Relaxed structures from a DFT study of Be on Ga's site at the Ga core of the 90° Shockley partial in GaSb (F-43m)

They can include metastable forms and reference structures, such as a clean host or a free molecule. Learned potentials proposed many of the starting structures, and made any amorphous part.

The defect in the dipole's cell (BeGa287Sb288, charge -1), relaxed in r2SCAN:
576
Lattice="21.2393 -21.3152 0.0118 23.7565 21.3152 -0.032 0 0 17.3492" pbc="T T T"
Sb 22.126 -18.207 0.012
Ga 24.606 -17.314 0.01
Sb 24.5 -14.656 0.007
Sb 16.977 -14.636 0.01
Ga 19.489 -13.75 0.013
Ga 26.973 -13.732 0.001
Sb 11.882 -11.092 0.021
Sb 19.448 -11.087 0.009
Sb 26.927 -11.087 -0.002
Ga 21.959 -10.208 0.006
Sb 29.429 -7.573 -0.006
Sb 21.987 -7.547 0.007
Ga 24.495 -6.659 0.002
Ga 31.918 -6.708 0.015
Ga 9.304 -6.61 0.018
Ga 16.985 -6.642 0
Sb 31.965 -4.055 0.015
Sb 24.611 -3.997 0.002
Sb 9.219 -3.948 0.019
Ga 4.149 -3.097 0.018
Ga 19.654 -3.106 0
Ga 27.121 -3.1 -0.007
Sb 20.005 -0.459 0.001
Ga 1.235 0.449 0.035
Sb 22.847 3.104 -0.004
Sb 38.352 3.065 0.005
Ga 25.371 4.011 -0.004
Ga 40.85 4.019 -0.01
Ga 17.979 4.054 -0.002
Sb 33.097 6.607 0.023
Sb 18.06 6.686 0.003
Sb 25.495 6.668 -0.003
Ga 35.628 7.528 -0.006
Ga 20.542 7.563 -0.004
Ga 28.017 7.55 0.002
Sb 20.571 10.21 0.001
Sb 28.061 10.214 -0.002
Ga 15.592 11.028 0.023
Ga 23.056 11.109 -0.008
Ga 30.578 11.103 0.012
Sb 23.022 13.764 -0.01
Sb 30.556 13.772 -0.004
Ga 18.047 14.567 -0.016
Ga 25.513 14.659 -0.012
Sb 25.41 17.316 -0.019
Ga 20.4 18.181 -0.017
Sb 3.777 -0.444 0.098
Ga 8.617 0.5 0.077
Ga 33.071 3.913 0.069
Sb 15.577 13.669 0.066
Ga 34.464 -3.264 0.188
Ga 14.92 0.69 0.349
Sb 34.984 -0.684 0.694
Ga 12.623 0.733 1.341
Sb 37.622 -0.656 1.919
Sb 11.806 3.234 1.872
Sb 13.228 -3.853 2.005
Ga 9.45 7.55 2.044
Sb 28.208 -14.636 2.149
Sb 30.633 -11.132 2.134
Ga 13.175 -6.539 2.096
Ga 15.856 -3.039 2.142
Sb 31.102 -0.498 2.121
Ga 26.275 0.46 2.093
Ga 42.514 0.472 2.139
Ga 7.072 4.034 2.073
Ga 14.238 4.137 2.112
Sb 21.652 17.288 2.15
Ga 24.121 18.196 2.148
Sb 18.392 -18.191 2.179
Ga 20.885 -17.294 2.181
Sb 20.758 -14.642 2.176
Ga 15.66 -13.792 2.18
Ga 23.255 -13.76 2.17
Sb 15.653 -11.104 2.172
Sb 23.207 -11.104 2.17
Ga 33.123 -10.299 2.153
Ga 10.623 -10.155 2.194
Ga 18.179 -10.206 2.18
Ga 25.698 -10.21 2.168
Sb 33.112 -7.671 2.163
Sb 25.718 -7.556 2.168
Sb 10.636 -7.458 2.18
Sb 18.213 -7.533 2.187
Ga 20.743 -6.658 2.177
Ga 28.212 -6.68 2.16
Sb 5.461 -3.961 2.195
Sb 20.865 -3.994 2.183
Sb 28.303 -4.021 2.162
Ga 38.002 -3.272 2.167
Ga 30.797 -3.158 2.186
Ga 23.392 -3.094 2.167
Ga 7.968 -3.003 2.225
Sb 16.399 -0.424 2.24
Sb 23.725 -0.444 2.15
Ga 18.892 0.446 2.201
Ga 5.096 0.461 2.248
Sb 4.622 3.103 2.159
Sb 19.137 3.102 2.169
Sb 26.632 3.107 2.151
Ga 36.935 3.862 2.167
Ga 21.633 3.999 2.168
Ga 29.202 3.969 2.16
Sb 29.293 6.644 2.162
Sb 36.885 6.572 2.156
Sb 14.344 6.75 2.154
Sb 21.757 6.655 2.165
Ga 31.838 7.509 2.205
Ga 16.833 7.555 2.171
Ga 24.254 7.562 2.166
Sb 16.85 10.188 2.186
Sb 24.301 10.222 2.165
Sb 31.868 10.205 2.178
Ga 19.323 11.084 2.169
Ga 26.806 11.119 2.164
Sb 19.288 13.731 2.168
Sb 26.788 13.782 2.16
Ga 21.761 14.635 2.16
Ga 29.296 14.69 2.167
Sb 23.775 20.854 2.159
Ga 35.585 -6.822 2.274
Sb 34.287 3.011 2.291
Sb 35.56 -4.189 2.375
Sb 7.689 -0.341 2.402
Ga 33.548 0.444 2.61
Sb 12.653 -0.353 3.859
Ga 12.081 -2.95 4.223
Sb 41.228 -0.464 4.245
Ga 29.87 0.448 4.242
Ga 38.654 0.452 4.202
Ga 10.704 4.077 4.154
Sb 10.651 6.714 4.234
Sb 22.142 -18.202 4.346
Ga 24.624 -17.308 4.34
Sb 24.491 -14.659 4.34
Sb 16.973 -14.65 4.343
Ga 19.488 -13.762 4.342
Ga 26.974 -13.777 4.324
Sb 19.451 -11.101 4.341
Sb 26.912 -11.13 4.332
Ga 29.399 -10.272 4.307
Ga 14.396 -10.154 4.33
Ga 21.961 -10.218 4.338
Sb 21.991 -7.558 4.338
Sb 29.384 -7.635 4.325
Sb 14.412 -7.46 4.304
Ga 31.881 -6.856 4.33
Ga 24.494 -6.66 4.334
Sb 31.881 -4.237 4.329
Sb 24.609 -4.003 4.331
Ga 19.62 -3.084 4.348
Ga 27.113 -3.11 4.327
Sb 3.762 -0.454 4.349
Sb 27.382 -0.454 4.303
Ga 1.254 0.46 4.327
Sb 15.409 3.104 4.257
Sb 22.862 3.105 4.332
Sb 38.32 3.097 4.32
Sb 8.217 3.236 4.309
Ga 17.898 3.98 4.327
Ga 25.388 4.006 4.323
Ga 40.846 4.005 4.307
Sb 18.027 6.634 4.337
Sb 25.511 6.671 4.327
Ga 20.514 7.528 4.332
Ga 35.629 7.512 4.336
Ga 13.119 7.584 4.323
Ga 28.034 7.564 4.326
Sb 13.115 10.211 4.336
Sb 20.555 10.181 4.331
Sb 28.087 10.238 4.327
Ga 23.04 11.091 4.333
Ga 30.61 11.15 4.337
Sb 23.009 13.748 4.329
Sb 30.621 13.839 4.328
Ga 18.05 14.593 4.346
Ga 25.499 14.643 4.326
Sb 25.387 17.299 4.318
Ga 20.409 18.199 4.314
Sb 11.883 -11.102 4.355
Ga 16.959 -6.604 4.353
Ga 9.389 -6.487 4.357
Sb 39.216 -4.073 4.361
Sb 17.046 -3.932 4.362
Sb 9.414 -3.777 4.356
Ga 4.117 -3.112 4.35
Sb 19.984 -0.437 4.421
Ga 15.14 0.434 4.389
Ga 22.534 0.454 4.358
Sb 30.431 3.065 4.357
Sb 33.091 6.596 4.406
Ga 15.613 11.024 4.363
Sb 15.601 13.653 4.405
Ga 34.29 -3.292 4.54
Ga 33.054 3.9 4.466
Ga 8.786 0.67 4.689
Sb 33.801 -0.697 5.065
Ga 11.066 0.656 5.698
Sb 31.15 -0.671 6.261
Sb 37.665 -0.504 6.434
Ga 42.495 0.456 6.419
Sb 11.809 3.148 6.352
Ga 9.438 7.559 6.426
Sb 18.367 -18.203 6.512
Ga 20.868 -17.309 6.513
Sb 20.746 -14.652 6.516
Sb 28.193 -14.617 6.516
Ga 23.245 -13.773 6.511
Ga 15.708 -13.74 6.511
Sb 15.677 -11.069 6.495
Sb 23.195 -11.115 6.51
Sb 30.633 -11.116 6.481
Ga 33.118 -10.261 6.516
Ga 10.623 -10.16 6.523
Ga 18.2 -10.196 6.508
Ga 25.687 -10.226 6.498
Sb 25.7 -7.575 6.504
Sb 33.108 -7.632 6.528
Sb 10.634 -7.464 6.522
Sb 18.232 -7.533 6.503
Ga 20.757 -6.658 6.506
Ga 28.195 -6.72 6.496
Ga 13.17 -6.542 6.492
Sb 28.254 -4.074 6.501
Sb 5.431 -3.999 6.509
Sb 20.879 -4 6.501
Sb 13.214 -3.851 6.479
Ga 30.742 -3.274 6.478
Ga 37.961 -3.17 6.509
Ga 23.406 -3.101 6.502
Ga 7.926 -3.042 6.506
Sb 23.75 -0.452 6.515
Ga 26.257 0.477 6.493
Sb 4.605 3.115 6.507
Sb 19.11 3.093 6.5
Sb 26.612 3.121 6.503
Ga 14.296 3.996 6.456
Ga 21.622 3.985 6.495
Ga 29.163 4.007 6.496
Ga 37.042 3.991 6.527
Ga 7.056 4.062 6.509
Sb 14.323 6.648 6.476
Sb 21.751 6.647 6.5
Sb 29.278 6.671 6.505
Sb 36.952 6.66 6.502
Ga 16.807 7.518 6.507
Ga 24.253 7.546 6.496
Ga 31.816 7.549 6.541
Sb 16.838 10.161 6.53
Sb 24.297 10.206 6.498
Sb 31.859 10.23 6.515
Ga 19.32 11.054 6.501
Ga 26.802 11.098 6.496
Sb 19.297 13.701 6.499
Sb 26.774 13.76 6.492
Ga 21.76 14.642 6.496
Ga 29.28 14.658 6.491
Sb 21.656 17.301 6.488
Ga 24.128 18.208 6.487
Sb 23.804 20.87 6.463
Ga 35.594 -6.808 6.579
Sb 35.566 -4.176 6.648
Ga 15.809 -3 6.554
Sb 7.337 -0.43 6.615
Ga 4.858 0.453 6.558
Ga 18.667 0.451 6.58
Sb 34.52 3.064 6.636
Sb 16.064 -0.342 6.736
Ga 35.237 0.49 6.944
Sb 11.072 -0.404 8.208
Ga 30.134 0.45 8.543
Sb 14.444 -7.507 8.64
Ga 11.713 -2.994 8.555
Sb 27.549 -0.459 8.595
Sb 41.387 -0.466 8.626
Ga 38.903 0.437 8.554
Sb 30.47 3.093 8.636
Ga 10.691 4.082 8.556
Sb 10.646 6.709 8.605
Ga 13.131 7.546 8.645
Sb 22.125 -18.207 8.686
Ga 24.604 -17.312 8.684
Sb 24.495 -14.655 8.681
Sb 16.978 -14.636 8.685
Ga 19.491 -13.75 8.687
Ga 26.964 -13.724 8.674
Sb 11.882 -11.091 8.696
Sb 19.449 -11.088 8.684
Sb 26.924 -11.082 8.672
Ga 14.407 -10.186 8.668
Ga 21.961 -10.209 8.68
Ga 29.418 -10.218 8.651
Sb 29.428 -7.571 8.668
Sb 21.988 -7.548 8.681
Ga 24.496 -6.659 8.676
Ga 31.919 -6.708 8.69
Ga 9.304 -6.612 8.693
Ga 16.985 -6.642 8.675
Sb 31.965 -4.055 8.689
Sb 39.207 -4.102 8.654
Sb 17.103 -3.982 8.669
Sb 24.611 -3.997 8.676
Sb 9.214 -3.949 8.695
Ga 4.15 -3.098 8.693
Ga 19.654 -3.106 8.675
Ga 27.123 -3.103 8.668
Sb 20.006 -0.458 8.675
Ga 1.232 0.45 8.71
Ga 22.518 0.457 8.657
Sb 8.27 3.109 8.657
Sb 22.843 3.104 8.671
Sb 38.354 3.065 8.68
Sb 15.509 3.232 8.67
Ga 33.072 3.913 8.744
Ga 25.368 4.01 8.67
Ga 40.853 4.019 8.664
Ga 17.986 4.051 8.674
Sb 33.097 6.607 8.698
Sb 18.06 6.685 8.678
Sb 25.495 6.668 8.672
Ga 28.017 7.55 8.676
Ga 35.628 7.528 8.669
Ga 20.543 7.562 8.671
Sb 13.122 10.176 8.655
Sb 20.57 10.209 8.675
Sb 28.061 10.214 8.673
Ga 15.605 11.04 8.698
Ga 23.056 11.108 8.666
Ga 30.578 11.103 8.687
Sb 15.581 13.678 8.741
Sb 23.022 13.764 8.664
Sb 30.555 13.772 8.671
Ga 18.051 14.571 8.659
Ga 25.513 14.659 8.663
Sb 25.41 17.316 8.656
Ga 20.402 18.183 8.658
Sb 3.774 -0.444 8.776
Ga 8.599 0.431 8.758
Ga 34.465 -3.264 8.862
Ga 14.941 0.674 9.018
Sb 34.984 -0.684 9.368
Ga 12.655 0.671 10.025
Sb 37.622 -0.655 10.593
Sb 13.226 -3.847 10.685
Sb 11.869 3.157 10.711
Sb 28.193 -14.623 10.827
Ga 23.255 -13.76 10.85
Sb 15.653 -11.103 10.845
Sb 23.207 -11.104 10.845
Sb 30.628 -11.107 10.818
Ga 33.127 -10.295 10.834
Ga 25.698 -10.209 10.847
Sb 33.113 -7.667 10.839
Sb 25.718 -7.556 10.844
Ga 28.214 -6.683 10.838
Ga 13.175 -6.536 10.772
Sb 28.304 -4.023 10.838
Ga 38.003 -3.271 10.842
Ga 23.392 -3.095 10.841
Ga 15.858 -3.041 10.818
Sb 31.102 -0.499 10.796
Sb 23.725 -0.444 10.825
Ga 26.276 0.459 10.767
Ga 42.514 0.473 10.815
Sb 4.601 3.102 10.845
Sb 26.631 3.106 10.825
Ga 36.936 3.862 10.841
Ga 21.631 3.999 10.845
Ga 29.202 3.969 10.834
Ga 7.04 4.053 10.799
Ga 14.281 4.142 10.807
Sb 29.293 6.644 10.836
Sb 36.886 6.572 10.83
Sb 21.757 6.655 10.841
Sb 14.345 6.753 10.845
Ga 9.425 7.58 10.776
Ga 16.838 7.554 10.849
Ga 24.254 7.562 10.84
Sb 24.3 10.221 10.84
Ga 19.325 11.084 10.845
Ga 26.805 11.118 10.839
Sb 19.288 13.731 10.843
Sb 26.787 13.781 10.835
Ga 21.761 14.635 10.835
Ga 29.295 14.688 10.842
Sb 21.653 17.289 10.825
Ga 24.121 18.196 10.823
Sb 23.776 20.855 10.835
Sb 18.395 -18.19 10.855
Ga 20.889 -17.294 10.86
Sb 20.759 -14.641 10.852
Ga 15.661 -13.792 10.854
Ga 10.623 -10.155 10.869
Ga 18.18 -10.206 10.855
Sb 10.635 -7.457 10.857
Sb 18.213 -7.533 10.861
Ga 20.743 -6.658 10.852
Sb 5.458 -3.963 10.871
Sb 20.865 -3.994 10.857
Ga 30.797 -3.158 10.861
Ga 7.966 -3.01 10.908
Sb 16.408 -0.428 10.92
Ga 18.899 0.447 10.877
Ga 5.091 0.459 10.928
Sb 19.134 3.103 10.851
Ga 31.839 7.509 10.88
Sb 16.851 10.188 10.863
Sb 31.868 10.205 10.853
Ga 35.586 -6.82 10.95
Sb 35.56 -4.188 11.05
Sb 34.287 3.011 10.966
Sb 7.683 -0.348 11.101
Ga 33.548 0.444 11.285
Sb 12.656 -0.356 12.562
Ga 12.078 -2.952 12.909
Sb 41.228 -0.464 12.92
Ga 29.87 0.448 12.916
Ga 38.653 0.452 12.876
Ga 10.687 4.094 12.943
Sb 10.65 6.727 12.934
Sb 22.142 -18.201 13.028
Ga 24.625 -17.308 13.037
Sb 24.491 -14.659 13.019
Sb 16.974 -14.65 13.017
Ga 19.488 -13.762 13.018
Ga 26.973 -13.776 13.019
Sb 11.883 -11.103 13.029
Sb 19.451 -11.101 13.016
Sb 26.912 -11.129 13.011
Ga 29.398 -10.271 13.003
Ga 14.396 -10.154 13.004
Ga 21.962 -10.218 13.014
Sb 21.991 -7.558 13.013
Sb 29.384 -7.634 13.006
Sb 14.412 -7.46 12.978
Ga 31.881 -6.855 13.008
Ga 24.494 -6.66 13.01
Ga 16.96 -6.604 13.028
Ga 9.389 -6.487 13.035
Sb 31.881 -4.237 13.004
Sb 39.216 -4.073 13.036
Sb 24.609 -4.003 13.005
Sb 17.046 -3.932 13.039
Sb 9.413 -3.778 13.039
Ga 4.117 -3.111 13.028
Ga 19.62 -3.084 13.023
Ga 27.114 -3.11 13.001
Sb 3.762 -0.454 13.03
Sb 27.382 -0.454 12.977
Ga 1.254 0.46 13.004
Ga 22.534 0.453 13.034
Sb 15.41 3.101 12.963
Sb 22.863 3.105 13.007
Sb 30.431 3.065 13.031
Sb 38.32 3.097 12.994
Sb 8.206 3.237 13.004
Ga 17.898 3.979 13.014
Ga 25.389 4.006 12.997
Ga 40.846 4.005 12.982
Sb 18.026 6.634 13.017
Sb 25.512 6.671 13.001
Ga 20.514 7.528 13.008
Ga 35.629 7.512 13.01
Ga 13.121 7.587 13.018
Ga 28.035 7.564 13
Sb 13.115 10.213 13.016
Sb 20.555 10.181 13.008
Sb 28.087 10.238 13.002
Ga 15.613 11.025 13.041
Ga 23.04 11.092 13.008
Ga 30.61 11.15 13.012
Sb 23.009 13.748 13.004
Sb 30.622 13.839 13.004
Ga 18.05 14.593 13.022
Ga 25.499 14.644 13.001
Sb 25.387 17.299 12.994
Ga 20.409 18.199 12.989
Sb 19.985 -0.437 13.099
Ga 15.148 0.431 13.068
Ga 33.054 3.899 13.141
Sb 33.091 6.596 13.08
Sb 15.601 13.654 13.081
Ga 34.29 -3.292 13.216
Ga 8.813 0.676 13.375
Sb 33.801 -0.697 13.74
Ga 11.095 0.725 14.396
Sb 31.15 -0.67 14.936
Sb 37.664 -0.504 15.109
Ga 42.494 0.456 15.095
Ga 14.231 3.98 15.138
Sb 23.802 20.87 15.139
Sb 18.364 -18.204 15.187
Ga 20.865 -17.309 15.192
Sb 20.746 -14.652 15.192
Sb 28.206 -14.626 15.195
Ga 23.245 -13.773 15.191
Ga 15.707 -13.74 15.185
Sb 15.676 -11.069 15.169
Sb 23.195 -11.115 15.187
Sb 30.637 -11.134 15.168
Ga 33.114 -10.262 15.198
Ga 10.624 -10.161 15.198
Ga 18.2 -10.196 15.182
Ga 25.687 -10.226 15.178
Sb 25.699 -7.575 15.18
Sb 33.108 -7.634 15.204
Sb 10.635 -7.466 15.198
Sb 18.232 -7.533 15.178
Ga 20.757 -6.658 15.18
Ga 28.194 -6.717 15.175
Ga 13.171 -6.544 15.168
Sb 28.253 -4.072 15.177
Sb 5.435 -3.993 15.186
Sb 20.879 -4 15.176
Sb 13.216 -3.855 15.16
Ga 30.742 -3.273 15.153
Ga 37.961 -3.171 15.184
Ga 23.405 -3.101 15.176
Ga 7.928 -3.027 15.19
Ga 15.809 -2.996 15.23
Sb 23.75 -0.452 15.19
Ga 4.869 0.455 15.234
Ga 26.257 0.477 15.168
Sb 4.624 3.116 15.194
Sb 19.116 3.092 15.181
Sb 26.613 3.122 15.177
Sb 11.722 3.208 15.181
Ga 7.085 4.049 15.239
Ga 21.626 3.986 15.171
Ga 29.164 4.007 15.17
Ga 37.041 3.991 15.201
Sb 14.318 6.637 15.165
Sb 21.752 6.647 15.175
Sb 29.278 6.671 15.179
Sb 36.952 6.66 15.177
Ga 9.461 7.537 15.163
Ga 16.798 7.514 15.184
Ga 24.254 7.546 15.17
Ga 31.816 7.549 15.216
Sb 16.836 10.158 15.206
Sb 24.298 10.207 15.173
Sb 31.859 10.23 15.19
Ga 19.317 11.053 15.177
Ga 26.803 11.1 15.171
Sb 19.296 13.7 15.174
Sb 26.776 13.762 15.167
Ga 21.759 14.641 15.171
Ga 29.282 14.663 15.166
Sb 21.656 17.3 15.163
Ga 24.127 18.207 15.162
Ga 35.593 -6.809 15.255
Sb 35.566 -4.176 15.323
Sb 7.352 -0.413 15.301
Ga 18.664 0.451 15.258
Sb 34.52 3.063 15.31
Sb 16.06 -0.338 15.421
Ga 35.237 0.49 15.619
Sb 11.076 -0.402 16.88
Ga 11.715 -2.984 17.23
Ga 38.902 0.436 17.229
Ga 30.134 0.45 17.218
Be 10.677 4.093 17.232
Ga 14.407 -10.188 17.343
Ga 29.421 -10.221 17.328
Sb 14.445 -7.511 17.315
Sb 39.205 -4.106 17.328
Sb 17.103 -3.981 17.343
Sb 27.549 -0.458 17.27
Sb 41.385 -0.468 17.301
Ga 22.517 0.457 17.333
Sb 30.47 3.093 17.31
Sb 8.438 3.18 17.333
Sb 15.504 3.243 17.336
Sb 10.649 6.533 17.28
Ga 13.074 7.518 17.319
Sb 13.112 10.152 17.329
